Calculated properties

- ZrPtO4 (space group I41md): GGA-PBEsol K0 229 GPa
- Pd3Pt2Fe3 (space group R-3m): EAM (force field) (remark: not the ground state) K0 195 GPa
- C8H9N3O2Se2 (space group P-1), in the C8H9N3O2S2 lattice: rVV10 K0 24 GPa
- Ba3CoNb2O9 (space group P-3m1): PET-OMat-S (machine-learned potential) K0 128 GPa
- LiIn2GaI4 (space group P2/m): PET-OMat-S (machine-learned potential) K0 15 GPa
- CaAuAs (space group P-6m2): DFT-LDA K0 74 GPa
- Ac2SH4 (space group R-3m): GGA-PBEsol K0 71 GPa
- InPbSb (space group P63mc): MACE-MPA-0 (machine-learned potential) K0 23 GPa
- Mg3AuIn2 (space group P4/mmm): GGA-PBEsol K0 55 GPa
- MnAu2Ag6 (space group P-1): GGA-PBEsol K0 129 GPa
- Cu3VSSe3 (space group R3m): HSE12s K0 32 GPa
- Cd2Hg2SeTe3 (space group P1): Stillinger-Weber (force field) K0 45 GPa
- Ca3Cu2Hg2P4 (space group P-3m1): GGA-PBEsol K0 70 GPa
- MnPd5Sb (space group P4/mmm): r2SCAN meta-GGA K0 148 GPa
- Pb4CdS4Se (space group R3m): MACE-MPA-0 (machine-learned potential) K0 48 GPa
- RuAg7 (space group I4/mmm): MACE-MPA-0 (machine-learned potential) K0 99 GPa
- Ba2Ni2Pd2Sb3 (space group I-4m2): r2SCAN meta-GGA K0 71 GPa
- Cu4Si (space group I4/m): PET-OMat-S (machine-learned potential) K0 139 GPa
- Cd2SeTe (space group R3m): Stillinger-Weber (force field) K0 47 GPa
- CsHgInCl6 (space group P312): PET-OMat-S (machine-learned potential) K0 13 GPa
- RuNi3Al4 (space group P4/mmm): r2SCAN meta-GGA K0 188 GPa
- La2Pt4Al3Si (space group P-4m2): PET-OMat-S (machine-learned potential) K0 118 GPa
- PbGe2SeTe2 (space group I4/mmm): GGA-PBEsol K0 54 GPa
- Sr2Ag2NiO2Se2 (space group I4/mmm): MACE-MPA-0 (machine-learned potential) K0 42 GPa